monoclinic O5SiTe (#15)
functional: the RPA on the rivals' mixture (on r2SCAN's orbitals)
energy above the mixture of competing phases (RPA): 24 meV atom⁻¹